compound  space group  system  method  remark  result
MnRu$_2$Li  #166  pressure: 12 GPa  TASK  -  density of states N(E) averaged over approximately E$_F$ ± 0.4 eV 0.862 states/eV per atom; maximum site-projected spin moment 2.809 μ_B
V$_3$Mo$_{13}$  #38  -  r2SCAN+SOC  -  density of states N(E) averaged over approximately E$_F$ ± 0.4 eV 0.533 states/eV per atom
Fe2Co3Ga  P-3m1  -  r2SCAN  -  density of states N(E) averaged over approximately E$_F$ ± 0.4 eV 0.273 states/eV per atom; degree of spin polarisation around E$_F$ 14.93 %; maximum site-projected spin moment 2.977 μ_B
Sr2GaTe4  P21/m  -  PBEsol  -  density of states N(E) averaged over approximately E$_F$ ± 0.4 eV 0.096 states/eV per atom
Ru$_6$Cu$_2$IrCo$_6$  #8  uniaxially strained by +1.6% along [001], zero transverse strain  PBEsol  not the ground state  density of states N(E) averaged over approximately E$_F$ ± 0.4 eV 1.356 states/eV per atom; degree of spin polarisation around E$_F$ -13.30 %; maximum site-projected spin moment 1.440 μ_B; elastic strain energy 4.365 meV atom⁻¹; uniaxial stress σ (positive in tension) 7.116 GPa
Au$_8$Ag$_3$  #12  biaxially strained by -3% in the (001) plane  r2SCAN+SOC  -  density of states N(E) averaged over approximately E$_F$ ± 0.4 eV 0.262 states/eV per atom
HfNb$_6$C$_2$N$_5$  #44  pressure: 16 GPa  SOGGA  -  density of states N(E) averaged over approximately E$_F$ ± 0.4 eV 0.395 states/eV per atom
Nb4ZrB6  Cmmm  -  MS0  -  density of states N(E) averaged over approximately E$_F$ ± 0.4 eV 0.205 states/eV per atom
Fe3Pt2PdNi6  Pmm2  -  r2SCAN  -  density of states N(E) averaged over approximately E$_F$ ± 0.4 eV 0.660 states/eV per atom; degree of spin polarisation around E$_F$ -57.41 %; maximum site-projected spin moment 3.333 μ_B
Zr$_5$NbC$_5$  #12  uniaxial [001] strain of +0.75%  HSE06  -  density of states N(E) averaged over approximately E$_F$ ± 0.4 eV 0.257 states/eV per atom; elastic strain energy 0.915 meV atom⁻¹; uniaxial stress σ (positive in tension) 2.862 GPa
Sc$_7$P$_3$  #186  -  r2SCAN  -  density of states N(E) averaged over approximately E$_F$ ± 0.4 eV 0.854 states/eV per atom
Mg4La2NdAg4  Immm  -  PBEsol  doubtful: the run may have ended in a false, metastable or unconverged electronic or spin state  density of states N(E) averaged over approximately E$_F$ ± 0.4 eV 1.583 states/eV per atom; degree of spin polarisation around E$_F$ 52.98 %
FeRh$_2$S$_4$  #2  uniaxial [001] strain of +1%  HSE06  doubtful: the result may owe much to the strain of another method's geometry  density of states N(E) averaged over approximately E$_F$ ± 0.4 eV 0.103 states/eV per atom; maximum site-projected spin moment 1.756 μ_B
VPt4Se8Te2  P3m1  -  LDA  -  density of states N(E) averaged over approximately E$_F$ ± 0.4 eV 0.445 states/eV per atom; degree of spin polarisation around E$_F$ 33.82 %; maximum site-projected spin moment 1.434 μ_B
TiNbW2Ru4Co8  I4mm, No. 107  -  r2SCAN  -  density of states N(E) averaged over approximately E$_F$ ± 0.4 eV 0.862 states/eV per atom
B$_6$P$_3$NSb$_2$  #156  -  HSE06  -  density of states N(E) averaged over approximately E$_F$ ± 0.4 eV 0.048 states/eV per atom